First-principles data

At the DFT-r2SCAN level, the (010) surface of Be2Sc3O2N3 (Cmc21) shows a surface formation energy of 1.15 J/m².

According to DFT-r2SCAN, CaLaCo<sub>2</sub>Ni<sub>6</sub>B<sub>2</sub> (Cmmm, no. 65) has a volume per atom of 12.8 Å³ per atom.

At the DFT-r2SCAN level, AuGe<sub>2</sub>O<sub>3</sub>(BO<sub>3</sub>) (P31m, no. 157) shows a formation energy of -1.38 eV/atom.

According to DFT-r2SCAN, Mn3B (I-4) (remark: the magnetic order is undecided) has a site magnetic moment (max.) of 2.87 μ_B, a magnetization of 0.00 T and a magnitude of the spin polarization at the Fermi level of 0.00 %.